First-principles data

## cubic In3As5O12 in I-43m
r2SCAN+rVV10 results
enthalpy of formation: -1.5 eV/atom

## CoPdAu6 in Fm-3m
GGA-PBEsol results
atomic volume: 16 Å³/atom

## BaSr7Ti4Tc4O24 in Pmmm
HSE results
computed E_g^dir: 2.60 eV

## monoclinic Nb7Fe4Ge2 in C2/m
r²SCAN results
computed band gap: 0.0 eV

## cubic Sn3As8 in I213, start: HSE06
G0W0@HSE06 results
lowest direct QP gap from one-shot GW starting from HSE06: 2.78 eV
E_g^dir − E_g (HSE06+G0W0): 0.13 eV

## LiBe4In4Al5Si6N20 in Pc, (100) surface
r²SCAN results
remark: may be polar
E_surf: 2.4 J/m2

## rhombohedral La2Fe11Ir6 in R-3m
r2SCAN with spin-orbit coupling, self-consistent results
MCA constant K from self-consistent r2SCAN calculations: -1.62 MJ/m³
MCA energy per magnetic atom calculated self-consistently with r²SCAN: -0.272 meV

## Cu2HgRuSe4 in P2/m
r2SCAN+rVV10 results
atomic volume: 19 Å³/atom

## monoclinic TaPtTe3 in C2/m
r2SCAN+rVV10 results
enthalpy of formation: -0.4 eV/atom

## cubic carbon tetrafluoride (CF4) in I-43m
optB86b-vdW results
magnetization M: 0.0 μB per atom

## tetragonal Zn4Fe11O20 in I41/a
r2SCAN+U results
calculated density: 5.25 g/cc
signed distance to the hull of all other phases (positive above): 3 meV/atom

## tetragonal TaRu16Si15 in P4/mmm
r²SCAN results
enthalpy of formation: -0.6 eV/atom

## tetragonal Cs2MgTe2 in P42/mcm
r2SCAN+rVV10 results
magnetization M: 0.0 μB per atom

## triclinic Pd13S2(001) surface in P-1
r²SCAN results
WF: 5.0 eV

## orthorhombic Ti4GeSi7 in I212121
r²SCAN results
magnetization M: 0.0 μB per atom

## orthorhombic ZrTi2Nb in Pbcm
r²SCAN results
atomic volume: 19 Å³/atom